Computed values

DFT (r2SCAN) predicts that an O atom (bonded to 4 Zn; 2.93 Å from the defect) at an O vacancy (charge +2; the missing O was bonded to 4 Zn; nearest metals Zn at 2.1 Å, Zn at 2.6 Å, Zn at 2.7 Å, Zn at 2.8 Å and Zn at 3.4 Å) in amorphous gallium-zinc oxide (1:5 Ga:Zn) (remark: not checked against measurements; a learned potential made the glass; without the cell's charged background, about 0.2 eV higher per unit of positive charge; with the core hole its sign may differ) has an initial-state O 1s binding-energy shift (relative to its element's mean in the defect-free film) of 0.47 eV and an initial-state O 1s binding-energy shift (relative to the same atom without the defect) of 0.42 eV.
r2SCAN on HSE06 geometries gives a complex of Nb incorporated on the Zr sublattice and interstitial F in baddeleyite (zirconium dioxide) (charge +1, spin 1/2, about C1 symmetry, nucleus: Zr with 7 O at 2.07 to 2.26 Å, 2.2 Å from the atom with the most spin) (remark: a lower, rearranged state exists; the isotropic part lacks core polarization; in a test radical the isotropic part was over 25% off the all-electron value) an axial ⁹¹Zr hyperfine coupling b (A∥ = a + 2b) of 0.56 MHz.